Computed values

| Formula | Space group | Case | Theory | Remark | Result |
|---|---|---|---|---|---|
| m-ZrO₂ | - | Al-on-Zr substitution adjacent to a H interstitial defect (Al_Zr–Hᵢ), charge -2, C1 symmetry, local vibrational mode: the 3rd highest of 3 | r2SCAN meta-GGA | - | harmonic wavenumber shift Δν for ¹⁸O-for-¹⁶O substitution at one oxygen atom 2.33 Å from the defect's hydrogen -4.3 1/cm |
| gaseous HCOOMe | - | name: methyl formate | PBE0-D3(BJ)//ωB97X-D3(BJ) | not checked against measurements; the ion is at best metastable | adiabatic electron affinity (AEA) with the anion as a loose complex of fragments -0.16 eV; anion VDE (anion is a weakly bound complex of fragments) 3.83 eV |
| reactant complex for gas-phase oxidative addition of H₂O to Ru(CO)₃ to give RuH(OH)(CO)₃ | - | total electron spin 0 | r²SCAN-D4//ωB97X-D3(BJ) | not checked against measurements | ΔH_298 with respect to the isolated reactants -100.7 kJ/mol |
| α-cristobalite SiO₂(101) slab carrying 4.9 NH₂ per nm² of surface | - | surface N atom (bonded to H and Si, and to Hf of the adsorbate; accepting an H bond from N; level with the adsorbate-free surface's top heavy atom) beside the adsorbed product of the step N-H* + Hf(NEtMe)4 → N-Hf(NEtMe)3* + HNEtMe, at a coverage of 0.61/nm² | PBEsol ΔSCF on r²SCAN+rVV10 geometries | its lab check passed, but had no case like this; one of several forms of this termination; the surface is metastable, as it has a lower form; the product may have lower forms | N 1s core ionization energy (relative to the vacuum level of the surface with no adsorbate, calibrated using one experimental peak) 401.36 eV |
| the aqueous cleavage of the Si-N bond of Si(NH2)2F-NHSiH3 (a cluster model of silicon nitride) by HF2⁻ | - | 2 further explicit waters, etchant at 1 mol/L, a second alternative to the lowest path found, associative path | r²SCAN-D4/SMD//B3LYP-D4 | this method missed its lab check; ωB97M-V's Si-N barriers are far below those from measured etch rates | maximum Gibbs energy rise from the reactants or any minimum to a later transition state at 25 °C 56.9 kJ/mol |
| gaseous IrCp⁺ | - | doublet, cation of: (cyclopentadienyl)iridium | ωB97X-D3(BJ) | - | shortest Ir–C bond length (central atom to ligand) 2.105 angstrom; max. central atom-ligand distance d(Ir-C) 2.189 angstrom |
| regular Si-Si bonding site near the interface of Si(001) with Si₄O₅N₂ | - | 0.1 Å into the amorphous Si4O5N2 from interface 2, total charge 0, reaction: among the atoms of Si-Si + H2O, a step that breaks Si-Si and O-H and forms Si-H, Si-O and Si-H | HISS + transition-state theory with a kT/h prefactor | one path at one site in one model; a more direct path may be much lower; not checked against measurements | base-10 logarithm of the zero-point-corrected forward rate in s⁻¹ at 125 °C -15.0; base-10 logarithm of the zero-point-corrected forward rate in s⁻¹ at 400 °C -3.4; log10 k_−1 (k_−1 in s⁻¹, reverse step, ZPE-corrected) at 125 °C 4.8; log10 k_−1 (k_−1 in s⁻¹, reverse step, ZPE-corrected) at 400 °C 8.3 |
| gas-phase dissociation cyclohexanone → C6H9O (SMILES O=C1[CH]CCCC1) + H | - | - | r²SCAN-D4//ωB97X-D3(BJ) | not checked against measurements | bond dissociation energy (BDE) at 0 K 3.58 eV |
| Au₂Ga | Cmc2₁ | r2SCAN cell and atomic positions, with b > c > a | r²SCAN + Boltzmann transport with a constant mean free path | this method missed its lab check; the bands' parts of the mean Hall coefficient nearly cancel, so unequal scattering could change even its sign | 295 K Hall concentration (unsigned, from the mean Hall coefficient) 1.71 ×10²² cm⁻³; Hall-effect mobility at 295 K per nm of carrier mean free path 1.47 cm2/V·s |
| previously adsorbate-free (110) face of rutile-structure TiO₂ in which 2 fluorine atoms take the place of each of 1.7 oxygen atoms per nm² | - | reaction O(surface) + F2(g) → 2 F(surface) + 1/2 O2(g), 1.15 nm² surface cell | RPBE//r²SCAN+rVV10 | not checked against measurements; a rebuilt layer, which a real surface needn't reach; sensitive to the slab's thickness | average reaction energy from zero to this coverage -4.48 eV |
| orthorhombic-phase Hf₀.₅Zr₀.₅O₂ layer contacted on both sides by tungsten (001) | - | Hf atom (bonded to 6 O at 2.07 to 2.25 Å; 2.6 Å into the orthorhombic Hf0.5Zr0.5O2 from the electrode's outer plane that the polarization points towards) in a stack | PBEsol ΔSCF on r²SCAN geometries | atoms' shifts narrowly missed their lab check; one small model of the interface; a final state screened by an electron from the metal, up to 1 eV under the poorly screened one; the oxide's binding energies are probably too high | ΔE_B(Hf 4f) relative to HfF₄ vapor (solid referred to the Fermi level, vapor to the vacuum level) -8.81 eV |
| gas-phase reaction CHClI⁻ → CClI⁻ + H | - | - | ωB97M-V//ωB97X-D3(BJ) | not checked against measurements | dissociation energy at 0 K 3.52 eV |
| adsorbed C₂H₄ on β-Si₃N₄(0001) with surface densities of 6.0 nm⁻² NH₂ and 6.0 nm⁻² NH | - | molecular adsorbate, areal density 0.67 nm⁻² | r²SCAN+rVV10 | - | shortest non-bonded adsorbate H to surface H distance 2.40 angstrom; largest Δr(C–H) upon adsorption 0.003 angstrom; largest adsorption-induced change in C-C bond length 0.001 angstrom |
| amorphous HfO₂ with 6.7×10¹⁴ OH/cm² | - | reaction HfCl4 → HfCl3* + Cl* at a full inhibitor layer of aniline (bound by aniline + OH* → C6H6N* + H2O; 4.2 per nm²), 1.19 nm² supercell | r²SCAN+rVV10 | an unconfirmed saddle; one patch of a glass that a learned potential made; other bonds change too | transition-state Hf-O distance of the reacting pairs, shorter of the two 2.16 angstrom; reacting Hf-O distance at the transition state (longer of two) 2.20 angstrom; transition-state Cl-Hf distance of the reacting pairs, shorter of the two 2.60 angstrom; reacting Cl-Hf distance at the transition state (longer of two) 2.85 angstrom |
| amorphous SiO2 with one OH group to six Si (modelled as Si36O75H6) | - | reaction Si-OH + NH3 → Si-NH2 + H2O of one molecule with one Si-OH bond, at one 1.61 Å bond picked for a low transition state, with the attacked Si bonded to 4 O, and the leaving O to 1 H and 1 Si at an angle of 125° to the bond | r²SCAN+rVV10 | the glass is a bond-switching model | ZPE correction to the reaction energy (relative to the free gas and the empty glass, by-product removed to the gas phase) -0.04 eV |
| YRh₂Si | P6₃/mmc | geometry optimized at the r²SCAN level | r²SCAN + spin-orbit coupling | - | ρ₀λ product along a (constant mean free path approximation) 65.4 ×10⁻¹⁶ Ω m²; ρλ along the c axis at constant λ 12.3 ×10⁻¹⁶ Ω m²; ρλ product (constant mean free path, from the direction-averaged conductivity) 26.8 ×10⁻¹⁶ Ω m² |
| Al(acac)I2 adsorbed on Al/Co-terminated CoAl(110) | - | acac: acetylacetonate | rev-vdW-DF2 | an adsorbate has partly split; some starts fell apart, so it may be short-lived | adsorbate C–O bond length 1.29 angstrom; adsorbate Al–I bond length 3.09 angstrom |
| aqueous cleavage of the Si-N bond of Si(NH2)2(OH)-NHSiH3 (a cluster model of silicon nitride) by NH2OH (by its O) | - | microsolvated by 3 extra waters, 1 mol/L etchant, associative route | LC-ωPBE-D3(BJ)/SMD//B3LYP-D4 | this method missed its lab check; probably overstates the barrier, as another protonated group would leave first; ωB97M-V's Si-N barriers are far below those from measured etch rates | maximum Gibbs energy rise from the reactants or any minimum to a later transition state at 25 °C 60.2 kJ/mol; log10 of the Eyring rate constant per bond (s⁻¹) at 25 °C and 1 M etchant 2.2 |
| Sc-doped polar orthorhombic (Pca2_1) Hf₀.₅Zr₀.₅O₂ with Sc on 6.25% of cation sites, compensating vacancies on 1.56% and uncompensated vacancies on 1.56% of the O sites | - | at zero stress, one Hf₁₅Zr₁₅Sc₂O₆₂ SQS realization, spatially uniform switching, roles of polar and spacer layers exchanged | r²SCAN+rVV10 | not checked against measurements | E_reversed − E_initial (dopants fixed in place) 18.5 meV per formula unit; half of the polarisation reversal 2P_s along the c-axis 48.4 μC cm⁻² |
| bilayer H-MoTe₂ with 3R-type AbA BcB stacking | - | -1% equibiaxial strain, bottom-up stacking notation, uppercase anions | HSE06-D3(BJ) on r²SCAN+rVV10 geometries | not checked against measurements | electrostatic potential step Δφ across the slab (vacuum above minus below) -46.5 mV |
| InGaZnO₄ quenched into the amorphous state at 270 K ps⁻¹ | - | O atom (bonded to 2 In and 1 Zn; 3.64 Å from the defect) at interstitial H (charge -1; as a hydroxyl; nearest metals Ga at 2.4 Å, In at 2.6 Å, In at 2.6 Å, Zn at 3.0 Å and Ga at 3.2 Å) | r2SCAN meta-GGA | such values missed their lab check; a learned potential made the glass; it may ionize in a larger cell; metals trap two of the electrons, and in HSE06 such forms are almost never as stable as charge +1; includes a lasting rearrangement of the glass | electric quadrupole coupling constant C_Q of the O-17 nucleus 4.70 MHz; asymmetry η_Q of the quadrupole coupling tensor 0.40 |
| reaction Ti(CH3CH(CH3)O)4(NH2)* → Ti(CH3CH(CH3)OH)(CH3CH(CH3)O)3(NH)* on N/Ti-terminated TiN(100) | - | - | optB88-vdW//rev-vdW-DF2 | this method puts whole depositions too far uphill | ΔE of reaction with adsorbates at infinite separation 1.38 eV |
| Si-doped rutile TiO₂ (1 Si replacing Ti in 8 formula units) | - | coherent (101) epilayer on MoO₂ substrate, SG P1 | DFT (PBEsol) | not checked against measurements | calculated band gap 2.25 eV |
| Si0.5Ge0.5(100), with OH on each dimer's Si and H on its Ge, on alternate sides of the row | - | surface O atom (bonded to H and Si; level with the surface's top heavy atom; one of 4 alike) | HSE06 ΔSCF on r²SCAN+rVV10 geometries | one random arrangement of the alloy | binding energy E_b of the oxygen 1s level with respect to the vacuum level on a scale anchored to one measured peak 536.50 eV |
| Si(111), with one F on each top Si atom | - | etch step (*Si)2SiF2 → the surface without it + SiF2(g) (SiF2 leaving; once the site has reacted with 1 F2), 1.15 nm² cell | r²SCAN+rVV10 | an adsorbed atom starts beneath the surface | Si-Si distance at the transition state (a bond that the reaction breaks, shorter of two) 3.11 Å; Si-Si distance at the transition state (a bond that the reaction breaks, longer of two) 4.52 Å; lower bound on the magnitude of the transition-state imaginary frequency 41 1/cm |
| gaseous [BaI2]2 | - | - | PBE0-D3(BJ) | - | dipole moment of the molecule, μ 13.41 D; HOMO eigenvalue -6.34 eV; calculated HOMO/LUMO gap, ΔE_H-L 4.34 eV; zero-point vibrational energy 5.6 kJ/mol; standard molar entropy at 298 K 511 J/(mol K); wavenumber of the strongest IR-active mode in the harmonic approximation 124 1/cm |
| aqueous-phase [VO(O₂)₂(H₂O)]− | - | roughly pentagonal pyramidal, singlet, ligand bound by 4 O; ligand, in any protonation state: peroxide | B3LYP-D4/C-PCM with no outer waters | - | shortest vanadium–ligand oxygen bond distance 1.852 angstrom; longest bond length from V to the ligand's O 1.878 Å; V–oxo bond length 1.601 angstrom; distance between vanadium and the coordinated water oxygen 2.113 angstrom |
| MoO(NH₃)Cl₄(ad) → MoO(HCl)(NH₂)Cl₃(ad) step on the Mo/N termination of β-Mo₂N(001) | - | - | harmonic transition-state theory on optB88-vdW//rev-vdW-DF2 | the same calculation in rev-vdW-DF2 missed its lab check on barriers; a lower minimum than the products' lies just after the saddle | log10 of the reverse rate constant in s⁻¹ at 300 °C 10.2 |
| the gas-phase reaction ZnMe(OiPr) → ZnHMe + Me2CO | - | - | PBE0-D3(BJ) | not checked against measurements | Δ‡H at 298 K (one step) 129.9 kJ/mol; single-step entropy of activation, ΔS‡, at 298 K and 1 bar -8 J/(mol K) |
| H-passivated diamond(111) with a single H on each top-layer C | - | band of the C-H stretch of CH bonded to three C (one mode per cell) at the reacting site before the step C-H* + HfCl4 → C-HfCl3* + HCl, cell area 0.9 nm² | rev-vdW-DF2 | not checked against measurements | infrared band strength per cell for out-of-plane polarisation 13 km/mol |
| amorphous In-Zn oxide (In:Zn = 1:2) | - | defect-free, quenched sample 1 | HSE06 ΔSCF on r²SCAN geometries | such values missed their lab check; a learned potential made the glass | change in the mean O 1s − In 3d binding energy difference relative to crystalline In₂O₃ -0.11 eV; change in the mean O 1s − Zn 2p binding energy difference relative to crystalline ZnO -0.60 eV |
| bare Rh(111) | - | N atom (in C4H12N2Si; bonded to 2 C and Si) of reacted SiH2(NMe2)2 (split into C4H12N2Si (on Rh) and 2 × H (on Rh)), coverage 1.01 per nm² | PBEsol ΔSCF on r²SCAN+rVV10 geometries | not checked against measurements; other products may be lower | core-level N 1s binding-energy shift (relative to N bonded to 2 C and Si in gaseous SiH2(NMe2)2, after adding the adsorbate-free surface's work function) -0.39 eV |